Interstitial H (charge -1; 0.3 Å into the Al0.25Ga0.75N from the interface at the N face (000-1) of GaN; nearest its centre are H at 0.0 Å, Al at 1.8 Å and Ga at 1.8 Å) in a stack of Al$_{0.25}$Ga$_{0.75}$N coherently grown on (0001)-oriented GaN was studied in PBEsol on HSE06 geometries (remark: atoms' shifts narrowly missed their lab check; one small model of the interface; the alloy is an ordered stand-in), where its initial-state Al 2p binding energy shift due to the defect, for a single atom 1.8 Å from the defect centre equals -0.53 eV, its initial-state ΔBE(Ga 2p) due to the defect (avg. of 2 atoms, 1.8 Å from defect center) equals -0.69 eV, its initial-state contribution to the defect-induced N 1s binding-energy shift ΔE$_B$, averaged over 2 atoms 2.3 Å from the defect center (algebraically lower of 2 distinct shifts at that distance) equals -0.71 eV, its average initial-state N 1s BE shift due to the defect for the 3 atoms in the higher-valued of 2 groups 2.3 Å from its center equals -0.47 eV, its initial-state N 1s binding energy shift due to the defect, for a single atom 2.4 Å from the defect centre equals -0.71 eV and its initial-state ΔBE(Ga 2p) due to the defect (avg. of 2 atoms, 2.6 Å from defect center) equals -0.33 eV. Within PBEsol on r2SCAN geometries, a Mo vacancy (0.3 Å outside the electrode's outer plane; nearest its centre are O at 2.5 Å, O at 2.5 Å and O at 2.6 Å) in a stack of Mo(110)/a-Al$_2$O$_3$/Mo(110) stack with 6.2 extra O atoms per nm² (remark: atoms' shifts narrowly missed their lab check; one small model of the interface; the stack has a lower, rebuilt form) is found to have an initial-state Al 2p binding energy shift due to the defect, for a single atom 3.5 Å from the defect centre of -0.50 eV and an initial-state O 1s binding energy shift due to the defect, for a single atom 3.7 Å from the defect centre of -0.06 eV. Within PBEsol on HSE06 geometries, an O vacancy (charge 0; 3.6 Å into the amorphous Al2O3 from the interface at the Ga face (0001) of GaN; nearest its centre are Al at 1.7 Å, Al at 1.7 Å and O at 2.2 Å) in a stack of Al$_2$O$_3$-covered GaN(0001) (remark: atoms' shifts narrowly missed their lab check; one small model of the interface; the glass has partly ordered) is found to have a defect-induced chemical shift of the aluminum 2p binding energy (initial state, one atom, lower-valued of 2 environments at 1.7 Å from the defect centre) of -0.16 eV, a change in Al 2p binding energy on introducing the defect (initial-state model, single atom, higher in value of 2 kinds of site 1.7 Å from the defect centre) of 0.15 eV, an initial-state O 1s binding energy shift due to the defect, for a single atom 2.2 Å from the defect centre of 0.33 eV, an initial-state Al 2p binding energy shift due to the defect, for a single atom 2.2 Å from the defect centre of 0.08 eV, an initial-state ΔBE(O 1s) due to the defect (avg. of 2 atoms, 2.6 Å from defect center) of 0.06 eV and an initial-state O 1s binding energy shift due to the defect, for a single atom 2.7 Å from the defect centre of 0.27 eV. An O vacancy (charge 0; 1.9 Å into the amorphous Al2O3 from the interface; nearest its centre are Al at 1.5 Å, Al at 1.8 Å and Al at 2.2 Å) in a stack of amorphous HfO2 on amorphous Al2O3 was studied in PBEsol on HSE06 geometries (remark: atoms' shifts narrowly missed their lab check; one small model of the interface), where its initial-state Al 2p binding energy shift due to the defect, for a single atom 1.5 Å from the defect centre equals -0.23 eV, its initial-state Al 2p binding energy shift due to the defect, for a single atom 1.8 Å from the defect centre equals -0.23 eV, its initial-state Al 2p binding energy shift due to the defect, for a single atom 2.2 Å from the defect centre equals 0.02 eV, its initial-state O 1s binding energy shift due to the defect, for a single atom 2.3 Å from the defect centre equals 0.23 eV, its initial-state Hf 4f binding energy shift due to the defect, for a single atom 2.4 Å from the defect centre equals -0.15 eV and its defect-induced chemical shift of the oxygen 1s binding energy (initial state, one atom, lower-valued of 2 environments at 2.4 Å from the defect centre) equals 0.10 eV. Within PBEsol on HSE06 geometries, an O vacancy (charge +2; 1.2 Å into the amorphous Al2O3 from the interface; nearest its centre are O at 1.6 Å, Al at 2.1 Å and In at 2.5 Å) in a stack of amorphous Al$_2$O$_3$ film on bixbyite-phase In$_2$O$_3$(001) (remark: atoms' shifts narrowly missed their lab check; one small model of the interface) is found to have an initial-state Al 2p binding energy shift due to the defect, for a single atom 3.0 Å from the defect centre of 0.47 eV, an initial-state O 1s binding energy shift due to the defect, for a single atom 3.0 Å from the defect centre of 0.61 eV, a defect-induced chemical shift of the oxygen 1s binding energy (initial state, one atom, lower-valued of 2 environments at 3.2 Å from the defect centre) of 0.57 eV, a change in O 1s binding energy on introducing the defect (initial-state model, single atom, higher in value of 2 kinds of site 3.2 Å from the defect centre) of 0.74 eV, an initial-state Al 2p binding energy shift due to the defect, for a single atom 3.3 Å from the defect centre of 0.61 eV and a defect-induced chemical shift of the oxygen 1s binding energy (initial state, one atom, lower-valued of 2 environments at 3.3 Å from the defect centre) of 0.31 eV. Within PBEsol on HSE06 geometries, an O vacancy (charge +2; 1.2 Å into the amorphous Al2O3 from the interface; nearest its centre are O at 1.7 Å, Al at 1.9 Å and Al at 2.0 Å) in a stack of amorphous SiO$_2$ capped with amorphous Al$_2$O$_3$ (remark: atoms' shifts narrowly missed their lab check; one small model of the interface; includes a wider rearrangement of the stack) is found to have an initial-state Al 2p binding energy shift due to the defect, for a single atom 3.2 Å from the defect centre of 1.30 eV, an initial-state Si 2p binding energy shift due to the defect, for a single atom 3.3 Å from the defect centre of 2.48 eV, an initial-state O 1s binding energy shift due to the defect, for a single atom 3.4 Å from the defect centre of 0.91 eV, an initial-state Al 2p binding energy shift due to the defect, for a single atom 3.4 Å from the defect centre of 0.77 eV and an initial-state O 1s binding energy shift due to the defect, for a single atom 3.5 Å from the defect centre of 1.24 eV. Within PBEsol on HSE06 geometries, an O vacancy (charge 0; 0.4 Å into the amorphous Al2O3 from the interface; nearest its centre are Al at 1.6 Å, In at 2.0 Å and O at 2.2 Å) in a stack of amorphous InGaZnO$_4$ capped with amorphous Al$_2$O$_3$ (remark: atoms' shifts narrowly missed their lab check; one small model of the interface; includes a wider rearrangement of the stack) is found to have an initial-state Al 2p binding energy shift due to the defect, for a single atom 1.6 Å from the defect centre of 0.23 eV, an initial-state In 3d binding energy shift due to the defect, for a single atom 2.0 Å from the defect centre of -0.34 eV, an initial-state O 1s binding energy shift due to the defect, for a single atom 2.2 Å from the defect centre of -0.41 eV, an initial-state Al 2p binding energy shift due to the defect, for a single atom 2.3 Å from the defect centre of -0.14 eV, an initial-state In 3d binding energy shift due to the defect, for a single atom 2.4 Å from the defect centre of 0.10 eV and an initial-state O 1s binding energy shift due to the defect, for a single atom 2.5 Å from the defect centre of 0.30 eV. Within PBEsol on HSE06 geometries, an O vacancy (charge 0; 5.2 Å into the amorphous Al2O3 from the interface; nearest its centre are Al at 1.6 Å, Al at 2.0 Å and Al at 2.1 Å) in a stack of amorphous InGa$_3$Zn$_2$O$_8$ capped with amorphous Al$_2$O$_3$ (remark: atoms' shifts narrowly missed their lab check; one small model of the interface) is found to have an initial-state Al 2p binding energy shift due to the defect, for a single atom 1.6 Å from the defect centre of -0.18 eV, an initial-state Al 2p binding energy shift due to the defect, for a single atom 2.0 Å from the defect centre of -0.07 eV, a defect-induced chemical shift of the aluminum 2p binding energy (initial state, one atom, lower-valued of 2 environments at 2.1 Å from the defect centre) of 0.07 eV, a change in Al 2p binding energy on introducing the defect (initial-state model, single atom, higher in value of 2 kinds of site 2.1 Å from the defect centre) of 0.16 eV, an initial-state O 1s binding energy shift due to the defect, for a single atom 2.4 Å from the defect centre of 0.35 eV and an initial-state O 1s binding energy shift due to the defect, for a single atom 2.5 Å from the defect centre of 0.25 eV.